Computed values

compound  system  functional  remark  EB^F(Ru 3d, solid) − EB^V(Ru 3d, RuO4 gas) [eV]  shift in Ru 3d binding energy from its average over the electrode's interior ruthenium atoms [eV]
Ru/a-Al2O3/Ru junction with (0001)-oriented electrodes  Ru atom (bonded to 9 Ru at 2.55 to 2.76 Å; in the electrode's outer plane) in a stack  LAK ΔSCF on r2SCAN geometries  atoms' shifts narrowly missed their lab check; one small model of the interface; the stack has a lower, rebuilt form  -15.67  -0.44